Calculated properties

SnP$_{3}$/Si (111) interface by r2SCAN with HSE06 band edges (remark: this method failed its lab check) → electron barrier height 0.02 eV, hole barrier height 1.10 eV
La$_{2}$O$_{3}$ (0001) with a Ni (001) overlayer by r2SCAN+rVV10 with HSE06 band edges → electron barrier height 1.77 eV
C$_{49}$-TiSi$_{2}$/Si (110) interface, with interfacial Al by r2SCAN with HSE06 band edges (remark: this method failed its lab check) → electron barrier height 0.55 eV, hole barrier height 0.57 eV
monoclinic Ta$_{2}$Se$_{3}$ (10$\bar{1}$) on a hexagonal AlN (11$\bar{2}$0) substrate by r2SCAN+rVV10 with HSE06 band edges (remark: this method failed a lab check: a barrier's change between two metals on one substrate) → electron barrier height 3.55 eV, hole barrier height 2.09 eV
Y$_{5}$Ge$_{3}$/AlAs (001) interface by r2SCAN with HSE06 band edges (remark: this method failed its lab check) → electron barrier height 0.41 eV, hole barrier height 1.58 eV
cubic LaPb$_{3}$ (100) on a trirutile MgTa$_{2}$O$_{6}$ (101) substrate by r2SCAN+rVV10 with HSE06 band edges (remark: this method failed a lab check: a barrier's change between two metals on one substrate) → electron barrier height 0.45 eV, hole barrier height 3.99 eV
Bi(0001) on AlN(11−20) (wurtzite structure) by r2SCAN+rVV10 with HSE06 band edges → electron barrier height 3.53 eV
Si→Al substitution at the MoSi$_{2}$(001)/Si(110) junction interface, areal density 1.59 × 10¹⁴ cm⁻² by r²SCAN (remark: an idealized interface; this method failed its lab check) → n-type SBH 0.49 eV, barrier height for hole injection from the contact 0.29 eV
MoB/c-BN (110) interface by r2SCAN with HSE06 band edges (remark: this method failed its lab check) → electron barrier height 3.09 eV, hole barrier height 2.69 eV
Tm on GaP(110) by r2SCAN with HSE06 band edges (remark: this method failed a lab check: a barrier's change between two contacts on one III–V crystal; this method failed a lab check: a barrier's change between two nitrides or other such compounds on Si or Ge; 4f levels left out) → electron barrier height 1.01 eV, hole barrier height 1.22 eV
orthorhombic Ni$_{2}$Ge (001) on a monoclinic InTaO$_{4}$ (110) substrate by r2SCAN+rVV10 with HSE06 band edges (remark: this method failed a lab check: a barrier's change between two metals on one substrate) → electron barrier height 1.77 eV, hole barrier height 3.59 eV
tetragonal NbAs (103) on a perovskite YScO$_{3}$ (100) substrate by r2SCAN+rVV10 with HSE06 band edges (remark: this method failed a lab check: a barrier's change between two metals on one substrate) → electron barrier height 2.82 eV, hole barrier height 3.49 eV
Ti (10$\bar{1}$1)–single-layer WSSe (S side down) interface by r2SCAN+rVV10 with HSE06 band edges (remark: this method failed a lab check: a barrier's change between two contacts, against spectra) → electron barrier height 0.987 eV, hole barrier height 0.943 eV
PdGe/Si (110) interface by r2SCAN with HSE06 band edges → electron barrier height 0.55 eV, hole barrier height 0.56 eV
ScNiSi/InGaAs$_{2}$ (001) interface by r2SCAN with HSE06 band edges (remark: this method failed its lab check) → electron barrier height -0.19 eV, hole barrier height 0.71 eV
hexagonal AuSn (10$\bar{1}$0) on a γ-Bi$_{2}$MoO$_{6}$ (110) substrate by r2SCAN+rVV10 with HSE06 band edges (remark: this method failed a lab check: a barrier's change between two metals on one substrate) → electron barrier height 0.07 eV, hole barrier height 2.98 eV